DFT results

Hf$_5$Te (space group C2/m, no. 12); DFT (PBEsol); V/N 21.5 Å³ per atom